crystal & space group & case & method & remark & result \\
\hline
SnPb & R-3m, #166 & - & DFT (r2SCAN) & - & frequency of the lowest Γ-point optical mode (negative values denote imaginary frequencies) 20.59 cm-1 \\
ordered Sn0.6Ge0.4 & Imm2, #44 & at 0.5 GPa & hybrid DFT (HSE06) & - & DOS within ~0.2 eV of E_F 0.031 states/eV per atom \\
Zr3HfCN3 & P4mm & - & MACE-MPA-0 (machine-learned potential) & - & enthalpy of formation -1.59 eV per atom \\
BAlAs2 & Pmm2, #25 & - & PET-OMat-S+D3(BJ) (machine-learned potential) & - & V/N 17.8 Å³ per atom \\
ordered Hf0.5Zr0.5O & P321, #150 & - & DFT (PBEsol) & - & aggregate compressional wave velocity V_P 6.250 km s⁻¹; speed of sound (shear waves, polycrystal) 3.591 km s⁻¹; Debye temperature Θ_D from the average sound velocity 512.7 K \\
TiSHI & R3m, #160 & - & PET-OMat-S+D3(BJ) (machine-learned potential) & - & frequency of the lowest Γ-point optical mode (negative values denote imaginary frequencies) 136.5 cm-1 \\
ZnLi3 & I4/mmm, #139 & - & optB88-vdW & - & calculated energy band gap 0.00 eV \\
Bi2OS2 & P4/nmm, #129 & +3% biaxial strain in the (110) plane & DFT (LDA) & - & E_strain 18.81 meV per atom; average in-plane stress (σ_xx + σ_yy)/2 (tensile > 0) 4.427 GPa \\
AuPtCuMn & Pmmm, #47 & - & PET-OMat-S (machine-learned potential) & - & V/N 14.9 Å³ per atom \\
barium plumbate & R-3, #148 & - & DFT (PBEsol) & - & maximum zone-centre phonon frequency ω_max of the modelled cell 520.3 cm-1 \\
ordered MgSn0.5Si0.5N2 & I-42m, #121 & - & PET-OMAD-S (machine-learned potential) & - & V/N 12.1 Å³ per atom \\
GaCuPdBa & R3m, #160 & - & PET-OMAD-S (machine-learned potential) & - & frequency of the lowest Γ-point optical mode (negative values denote imaginary frequencies) 48.06 cm-1 \\
ordered In0.5Al0.5P & I-42d, #122 & +3% biaxial strain in the (001) plane & DFT (LDA) & - & E_strain 13.21 meV per atom; average in-plane stress (σ_xx + σ_yy)/2 (tensile > 0) 3.080 GPa \\
TiAgAl & Immm & - & DFT (PBEsol) & - & enthalpy of formation -0.19 eV per atom \\
strontium nitride fluoride & R-3m, #166 & - & DD-r2SCANH & - & calculated energy band gap 3.21 eV \\
Au5Ag3V2 & Amm2, #38 & - & BEEF-vdW & doubtful: the cell and its end members may not have kept one structure & ΔH_mix relative to VAu4 (I4/mmm) and VAg4 (I4/mmm) -14.63 meV per atom \\